With TPSS, we obtain for Al incorporated on the Sn sublattice in SnSi3 (P-4m2) (1/8 substitution) (remark: doubtful: it includes the strain energy of another functional's geometry) a substitution energy of 0.07 eV.

Calculations on Cl incorporated on the S sublattice (next to 3 Mo) in MoVS4 (P-6m2) (1/16 substitution) with SevenNet-l3i5 (machine-learned potential) (remark: doubtful: it includes the strain energy of another functional's geometry) yield a substitution energy of 0.34 eV.